Calculated properties

r2SCAN+rVV10 predicts that Ca-substituted polar orthorhombic Hf₀.₅Zr₀.₅O₂ with Ca on 3.12% of cation sites and 1.56% of the O sites vacant to compensate it (biaxially strained (+1%) (111) film, single Zr₁₆Hf₁₅CaO₆₃ SQS, coherent polarization reversal, O-crossing path through Pbcm (cation planes traversed)) (remark: not checked against measurements) has a transition-state energy for polarization switching, relative to the initial polar state of 154.8 meV per formula unit, an E_reversed − E_initial (dopants fixed in place) of 0.2 meV per formula unit, a half of the polarisation reversal 2P_s along the c-axis of 67.4 μC cm⁻² and a spontaneous polarisation normal to the film surface, P_s,⊥ of 38.8 μC cm⁻².
r2SCAN+rVV10 predicts that one Hf atom on free-standing monolayer 1H-WS2 with two neighbouring empty S columns (where it lands) (remark: this method missed its lab check) has an atom–sheet distance, measured from the sheet's mid-plane of 1.90 Å.
r2SCAN+rVV10 predicts that the reaction O-H* + O-InMe2* → (O)2InMe* + CH4 (later ligand exchange; following O-H* + InMe3 → O-InMe2* + CH4; the grafted In is bonded to one O of the surface) on amorphous SiO₂ surface with an OH density of 4.1 nm⁻² (cell cross-section 1.45 nm² parallel to the surface) (remark: not checked against measurements; includes a rearrangement after desorption; one patch of a glass that a learned potential made) has an energy needed to release the adsorbed product into the gas phase of -0.11 eV.
ωB97M-V//ωB97X-D3(BJ) gives the gas-phase dissociative electron attachment e⁻ + Mo(NtBu)Cl → Mo(NtBu)⁻ + Cl (remark: not checked against measurements) a thermodynamic threshold energy at 0 K of 4.21 eV.